Computed values

With AM05, we obtain for a neutral Sb vacancy in Ga₄P₃Sb (I-42m) (32-atom host supercell, chemical potentials taken from the elemental phases) (remark: doubtful: it includes the strain energy of another functional's geometry) a formation energy of 2.90 eV.

With r²SCAN, we obtain for a neutral Cu vacancy in LaCu2O4 (I41/a) (28-atom cell, from the pure elements) a formation energy of 3.16 eV.

With HSE06, we obtain for neutral B at an interstitial site in Pt₅ZnAs (P4/mmm) (28-atom host supercell, chemical potentials taken from the elemental phases) (remark: doubtful: it includes the strain energy of another functional's geometry) a formation energy of 0.11 eV.

With HSE06, we obtain for a neutral Ge-on-Se antisite in Ge₄SSeTe₂ (R3m) (32-atom host supercell, chemical potentials taken from the elemental phases) (remark: doubtful: it includes the strain energy of another functional's geometry) a formation energy of 1.62 eV.